Simulation summary

| compound | system | method | remark | harmonic wavenumber [cm-1] | harmonic wavenumber with D in place of H [cm-1] |
|---|---|---|---|---|---|
| pristine Ru(0001) slab | band of the rock of CH3 bonded to Ga (the higher in wavenumber of 2 such; one mode per cell) at the reacting site after the step GaMe3 → GaMe2* + Me*, in-plane cell area of 1.0 nm² | r2SCAN+rVV10 | such values missed their lab check in r2SCAN+rVV10; the product may have lower forms | 781 | 599 |